{"compound": "amorphous SiO2 with 4.1 OH/nm²", "system": "reaction O-H* + (O)2BCl* → (O)3B* + HCl (later ligand exchange; following O-H* + BCl3 → O-BCl2* + HCl and then O-H* + O-BCl2* → (O)2BCl* + HCl; the grafted B is bonded to two O of the surface), 1.45 nm² cell", "method": "ωB97M-V//r2SCAN+rVV10 with a CCSD(T) cluster correction", "remark": "not checked against measurements; may be largely strain; one patch of a glass that a learned potential made", "reaction energy (to the separated products) [eV]": 1.48, "reaction energy (to the adsorbed products, before desorption) [eV]": 1.24, "desorption energy of the gaseous product [eV]": 0.24}
{"compound": "otherwise clean Si(001)-2×1 with one Ge atom in the nearest like top site not bonded to the site", "system": "reaction SiH3* → SiH2* + H* (decomposition of an adsorbed fragment; the group's H moves to a surface Si atom that is three or more bonds from its site, and its Si atom bonds to a surface Ge atom that is two bonds from its site) at the two atoms of one dimer (Si-SiH3 and Si-H), 2.36 nm² cell", "method": "RPBE//r2SCAN+rVV10", "remark": "not checked against measurements", "reaction energy [eV]": 0.03, "reaction energy (to the product, at the best site found) [eV]": -0.71}
{"compound": "Si(CH3)(OH)* → SiCH3* + OH* on Ru(0001)", "method": "rev-vdW-DF2", "remark": "not checked against measurements", "reaction energy (each species adsorbed separately) [eV]": 0.18}
{"compound": "reaction Al(acac)(CH3)* → Al(acac)* + CH3* on Al-terminated RuAl(100)", "system": "acac: acetylacetonate", "method": "rev-vdW-DF2", "remark": "this method puts whole depositions too far uphill", "reaction energy (each species adsorbed separately) [eV]": 0.77}
{"compound": "CH3C(C)NC(a) → CH2C(C)NC(a) + H(a) on CoSi(100)-Co/Si", "method": "r2SCAN+rVV10//rev-vdW-DF2", "remark": "not checked against measurements; the slab's lower magnetic state isn't used", "reaction energy (each species adsorbed separately) [eV]": 0.18}
{"compound": "NH2/OH/NH-terminated amorphous Si2N2O (1.7, 3.4 and 3.4 groups/nm², respectively)", "system": "reaction O-H* + PH3 → O-PH2* + H2, 1.18 nm² cell", "method": "HSE06-D3(BJ)//r2SCAN+rVV10", "remark": "not checked against measurements; its edge-sharing tetrahedra may be unusually reactive; one patch of a glass that a learned potential made; the gaseous product is hardly bound there; the slab has a lower form", "reaction energy (from the separated reactants to the adsorbed products) [eV]": 0.24}
{"compound": "the reaction cyclo[C(CH2CH3)(SiCl3)CHCHCHCH]* → (EtCp)* + SiCl3* on Ni/Si-terminated NiSi(111)", "method": "rev-vdW-DF2", "remark": "not checked against measurements", "reaction energy (each species adsorbed separately) [eV]": -1.23}
{"compound": "otherwise H-passivated Si(110) surface", "system": "reaction GeH3* + H* → GeH2* + H2(g) (elimination from an adsorbed fragment; the group's H leaves with the other site's H) at two bonded surface atoms (Si-GeH3 and Si-H), 1.25 nm² cell", "method": "r2SCAN+rVV10", "remark": "not checked against measurements; the path's product lies well above the lowest", "reaction energy (to the separated products) [eV]": 2.37, "reaction energy (to the adsorbed products, before desorption) [eV]": 2.28, "desorption energy of the gaseous product [eV]": 0.09}
{"compound": "the reaction BHOC(CH3)(CHC(CH3)(O))* → BOC(CH3)(CHC(CH3)(O))* + H* on Rh(211)", "method": "rev-vdW-DF2", "remark": "not checked against measurements; a bond is so stretched that an adsorbate may be little more than its pieces", "reaction energy (each species adsorbed separately) [eV]": -0.85}
{"compound": "*CF2C(O)CHC(CF2)O → *CF2C(O)CHC(CF)O + *F over Cu(111)", "method": "optB88-vdW//rev-vdW-DF2", "remark": "not checked against measurements", "reaction energy (each species adsorbed separately) [eV]": 0.33}
{"compound": "CCHCHC* → 2 CHC* on Al/Ir-terminated IrAl(110)", "method": "rev-vdW-DF2", "remark": "not checked against measurements", "reaction energy (each species adsorbed separately) [eV]": 0.66}
{"compound": "clean Mo(110) surface", "system": "reaction [C4H7O]* + HfCl4 → Cl* + [C4H7O]HfCl3* at a full inhibitor layer of butanal (bound by butanal → C4H7O* + ½ H2; 5.9 per nm²), 1.54 nm² cell", "method": "optB88-vdW//r2SCAN+rVV10", "remark": "not checked against measurements", "reaction energy (from the separated reactants to the adsorbed products) [eV]": 0.08}
{"compound": "SiH* + * → H* + Si* on Co(0001), with * a surface site", "method": "rev-vdW-DF2", "remark": "not checked against measurements", "reaction energy (each species adsorbed separately) [eV]": -0.16}
{"compound": "dissociation of adsorbed SiCl3I into adsorbed SiCl2I and adsorbed Cl on the Si-terminated (021) surface of C49-TiSi2 (indexed with a < c < b)", "method": "rev-vdW-DF2", "remark": "not checked against measurements; the surface itself rearranges; a bond is so stretched that an adsorbate may be little more than its pieces", "reaction energy (each species adsorbed separately) [eV]": -1.36}
{"compound": "MgSiO3 with an amorphous structure", "system": "reaction Mg-O + HF → Mg-F + H-O of one molecule with one Mg-O bond, at one 2.03 Å bond picked for a low transition state, with the attacked Mg bonded to 5 O, and the leaving O to 1 Si and 2 Mg at angles of 132° and 134° to the bond", "method": "r2SCAN on r2SCAN+rVV10 geometries", "remark": "the same calculation in r2SCAN+rVV10 missed its lab check on reaction energies; a learned potential made the glass; other bonds change too; the search is unsure in glasses with a metal; the molecule falls apart with no barrier; the attacked bond doesn't fully break", "reaction energy (from the free gas and the empty glass, negative if favourable) [eV]": -1.26}
{"compound": "clean W(110) surface", "system": "reaction [C5H13O2Si]* + Mo(CO)6 → [C5H13O2Si]Mo(CO)5* + CO at a full inhibitor layer of trimethoxy(propyl)silane (bound by Si(nPr)(OMe)3 → SiC5H13O2* + CH2O* + ½ H2; 2.0 per nm²), 1.48 nm² cell", "method": "rev-vdW-DF2//r2SCAN+rVV10", "remark": "not checked against measurements", "reaction energy (from the separated reactants to the adsorbed products) [eV]": 1.13}
{"compound": "dissociation of Mo(NH3)(CO)4* into Mo(NH3)(CO)3* and CO* on Mo/N-terminated β-Mo2N(001)", "method": "rev-vdW-DF2", "remark": "this method puts whole depositions too far uphill", "reaction energy (each species adsorbed separately) [eV]": -0.30}
{"compound": "the reaction Ti(NH)I2* → TiNI2* + H* on N/Ti-terminated TiN(100)", "method": "r2SCAN+rVV10//rev-vdW-DF2", "remark": "this method puts whole depositions too far uphill", "reaction energy (each species adsorbed separately) [eV]": 0.59}
{"compound": "reaction Ir(MeCp)(cod)* → Ir(cod)* + (MeCp)* on Ir(111)", "system": "cod: 1,5-cyclooctadiene", "method": "RPBE//rev-vdW-DF2", "remark": "this method puts whole depositions too far uphill", "reaction energy (each species adsorbed separately) [eV]": -2.00}
{"compound": "reaction cyclo[CCHCCHCH]* → CHCCHCHC* on N-terminated ε-TaN(10-11)", "method": "rev-vdW-DF2", "remark": "not checked against measurements", "reaction energy (each species adsorbed separately) [eV]": -0.22}
{"compound": "the reaction cyclo[CCCH2CCHCHCHCH]* → CH2CCHCHCHCHCC* on Si-terminated PtSi(011) (axes b < a < c)", "method": "rev-vdW-DF2", "remark": "not checked against measurements", "reaction energy (each species adsorbed separately) [eV]": -0.33}
{"compound": "the reaction CH3CC* → CH2CC* + H* on Si-terminated NbSi2(10-12)", "method": "rev-vdW-DF2", "remark": "not checked against measurements", "reaction energy (each species adsorbed separately) [eV]": 0.23}
{"compound": "amorphous HfO2 with 6.7 OH/nm²", "system": "reaction O-H* + Hf(NEtMe)4 → O-Hf(NEtMe)3* + HNEtMe (Hf(NEtMe)4 = tetrakis(ethylmethylamido)hafnium) at a full inhibitor layer of aniline (bound by aniline + OH* → C6H6N* + H2O; 4.2 per nm²), less one molecule per cell,, 1.19 nm² cell", "method": "r2SCAN+rVV10", "remark": "not checked against measurements; a surface atom is drawn up, over an unknown barrier; one patch of a glass that a learned potential made", "reaction energy (from the separated reactants to the adsorbed products) [eV]": -0.43, "reaction energy (from the separated reactants to the separated products) [eV]": 0.61}
{"compound": "fragmentation of surface-bound Al(N(CH3)2)(acac) into Al(N(CH3)2) and acetylacetonate adsorbates on CoAl(110) terminated by aluminum and cobalt", "system": "acac: acetylacetonate", "method": "r2SCAN+rVV10//rev-vdW-DF2", "remark": "this method puts whole depositions too far uphill; the slab's lower magnetic state isn't used", "reaction energy (each species adsorbed separately) [eV]": 0.41}